DFT-PBEsol predicts that rhombohedral Gd7RuI12 (R-3) has a G_VRH of 10.39 GPa, an isotropic Young's modulus in the Voigt–Reuss–Hill (VRH) scheme of 24.38 GPa, an elastic tensor component C11 of 33.98 GPa and an elastic tensor component C12 of 9.75 GPa.